Computed values

formula & system & method & remark & ΔE_seg vs. mid-slab site (< 0 if segregation is favored) [eV per Al] \\
\hline
vacuum-separated ZrO₂ (100) slab containing 6 cation planes and constructed from the non-centrosymmetric orthorhombic structure (space group Pca2_1) & polar axis c, 1×2 cell, bare, doped with 1 Al for Zr and 1 F for O per 51 Å² cell, dopants in the second cation layer & LDA on r2SCAN+rVV10 geometries & the same calculation in r2SCAN+rVV10 missed its lab check; the doped film is only metastable with the dopants in the middle & -0.826 \\
substrate-free (100) film of beta-Ga₂O₃ (C2/m) made up of 6 cationic layers & indexed on a 12.2 × 3.0 × 5.8 Å cell, 2×1 cell, bare, doped with 1 Al for Ga per 35 Å² cell, dopants in the second cation layer & one-shot HSE06 on r2SCAN+rVV10 orbitals and geometries & the same calculation in r2SCAN+rVV10 missed its lab check & 0.044 \\
slab model of the monoclinic HfO₂ (111) surface (P21/c, free-standing, 6 cation layers) & bare, doped with 1 Al for Hf and 1 interstitial H per 49 Å² cell, dopants in the second cation layer & r2SCAN on r2SCAN+rVV10 geometries & the same calculation in r2SCAN+rVV10 missed its lab check & -0.199 \\
a free-standing (110) film of 6 cation layers cut from rutile (P42/mnm) GeO2 & 2×1 cell, bare, doped with 2 Al for Ge and 1 O vacancy per 36 Å² cell, dopants in the outermost cation layer & r2SCAN on r2SCAN+rVV10 geometries & the same calculation in r2SCAN+rVV10 missed its lab check & -0.484 \\